According to r2SCAN, Sn3Pd2IrLa3 (No. 189) has a size of the Ir NMR quadrupolar coupling C_Q of 65.4 MHz and a highest-frequency Ir NQR line of 32.7 MHz.
At the r2SCAN level, Ir2Sr (No. 227) shows an electric field gradient (EFG) V_zz at iridium nuclei of -18.3 ×10²¹ V/m², a quadrupole asymmetry parameter for iridium of 0.00, a size of the Ir NMR quadrupolar coupling C_Q of 360 MHz and a highest-frequency Ir NQR line of 180 MHz.
At the r²SCAN + spin-orbit coupling level, MnYO4 (No. 141) shows a magnetocrystalline anisotropy K of 0.098 MJ/m³ and a magnetocrystalline energy of 0.048 meV per magnetic atom.
At the r2SCAN level, La2Mg4IrPt (Amm2) shows an electric field gradient (EFG) V_zz at iridium nuclei of -26.8 ×10²¹ V/m², a quadrupole asymmetry parameter for iridium of 0.97, a size of the Ir NMR quadrupolar coupling C_Q of 528 MHz, a highest-frequency Ir NQR line of 303 MHz, an electric field gradient (EFG) V_zz at platinum nuclei of 27.4 ×10²¹ V/m² and a quadrupole asymmetry parameter for platinum of 0.72.
According to HSE06 + spin-orbit coupling, hole transport in Mg2CaSr3Ba2Si4O16 (No. 6) has a maximum power factor per unit relaxation time (PF/τ) at 600 K of 28 ×10¹⁰ W/(m K² s) and a maximum power factor per unit relaxation time (PF/τ) at 900 K of 32 ×10¹⁰ W/(m K² s).
At the r²SCAN + spin-orbit coupling level, CaHfNi10 (Pmmm) shows a magnetocrystalline anisotropy K of 0.42 MJ/m³, a magnetocrystalline energy of 0.040 meV per magnetic atom, a magnetocrystalline anisotropy field μ₀H_A of 3.7 T, a magnetic hardness parameter of 2.55 and an upper limit of the energy product of 16 kJ/m³.
At the r2SCAN level, Sn2AuCuBa (No. 119) shows an electric field gradient (EFG) V_zz at gold nuclei of -2.37 ×10²¹ V/m², a quadrupole asymmetry parameter for gold of 0.00, a size of the Au NMR quadrupolar coupling C_Q of 31.3 MHz and a highest-frequency Au NQR line of 15.7 MHz.
At the r2SCAN level, Ir2MnTe6 (No. 12) shows a size of the Ir NMR quadrupolar coupling C_Q of 159 MHz and a highest-frequency Ir NQR line of 91.5 MHz.